Simulation summary

At the PBE+D3 level, the CSi3(11-20) surface [R3m] (thickness t = 5.1 Å) shows an electron work function of 5.0 eV.

According to optB88-vdW, a sheet of ScNbSe2Te2 [Pmn21] (1 layer) has an electron work function of 5.4 eV.

According to WC, a (110) thin film of cadmium monoxide (~9 Å thick, outermost Cd replaced by Ni) has an electron work function of 5.1 eV.

According to PBEsol, the Y2PtPdBi2(11-20) surface [R3m] (thickness t = 7.0 Å) (remark: doubtful) has an electron work function of 3.8 eV.

At the LDA level, the Ag2PdO2(0 1 0) surface [Immm] (thickness t = 11.4 Å) shows an electron work function of 5.3 eV.

At the PBE level, the SrAgNiAs2(1 0 0) surface [I-4m2] (thickness t = 4.3 Å) shows an electron work function of 3.7 eV.

According to PW91, the indium monobismuthide(0 0 1) surface [P4/nmm] (thickness t = 9.7 Å) has an electron work function of 4.4 eV.

At the optB86b-vdW level, the hexagonal close-packed strontium(10-10) surface (thickness t = 10.8 Å) shows an electron work function of 2.7 eV. In the lab, Sr (phase not stated) shows a work function of 2.59 eV (polycrystal, less well substantiated, thermionic).

According to PBE, the TaVH(0 1 0) surface [Cm] (thickness t = 8.1 Å) has an electron work function of 3.1 eV.

At the PBE level, a (110) thin film of indium metal (~10 Å thick, outermost In replaced by Au) shows an electron work function of 4.6 eV.

According to PBEsol, the Fe2PtNi(1 1 0) surface [Pmmm] (thickness t = 8.5 Å) has an electron work function of 5.1 eV.

According to PBE, the CaMnBi2(1 0 0) surface [P4/nmm] (thickness t = 9.0 Å) (remark: not the ground state) has an electron work function of 3.6 eV.

According to LDA, the LiMg2Sn(0 1 0) surface [Cm] (thickness t = 4.9 Å) has an electron work function of 3.6 eV.

At the r²SCAN+rVV10 level, a sheet of HfVS4 [P2/c] (2 layers) shows an electron work function of 6.1 eV.

At the PBE+D3(BJ) level, a sheet of MoReS4 [Pmma] (2 layers) shows an electron work function of 4.4 eV.

At the PBE+D3(BJ) level, a sheet of ZrSnS2Se2 [P2/m] (2 layers) shows an electron work function of 6.1 eV.